DFT results

gas-phase reaction MoH2Cp2 + Si(OH)(CH3)(OSiH3)2 → MoH(OSi(CH3)(OSiH3)2)Cp2 + H2, second reactant: a molecular model of a silanol beside a methyl; surface modeled: a low-k organosilicate by ωB97X-D3(BJ) → Mo-H distance (reacting bond in the first reactant) 1.67 Å, Mo-H Mayer bond order (reacting bond in the first reactant) 0.84, Hirshfeld charge on the Mo in the first reactant 0.35 e, H-O distance (reacting bond in the second reactant) 0.96 Å, H-O Mayer bond order (reacting bond in the second reactant) 0.93